Simulation summary

[BEEF-vdW on rescaled rev-vdW-DF2 geometries] substitutional Mg at the Ti site 0.2 Å below the Si/Ti-terminated Ti5Si3(0001) surface (remark: the same calculation in rev-vdW-DF2 missed its lab check on pure metals): E_f(Mg_Ti) with respect to solid Mg and Ti = 0.31 eV, segregation energy ΔE_seg referenced to a like site 5.1 Å beneath the surface (negative values favour this site) = -1.08 eV